Crystal	Space group	Case	Functional	Remark	Result
BaPdH6	R-3m	cell parameters taken from SrPdH6	PET-MAD-S 1.6 (machine-learned potential)	without LO-TO splitting	ω_max(Γ) 2156 cm⁻¹
In3Al4P7	R3m	-	PET-OMAD-S (machine-learned potential)	-	G_Hill 34.89 GPa; Young's modulus E in the Hill approximation 90.53 GPa; single-crystal elastic constant C11 127.6 GPa; single-crystal elastic constant C12 51.31 GPa; single-crystal elastic constant C13 42.70 GPa; single-crystal elastic constant C33 141.0 GPa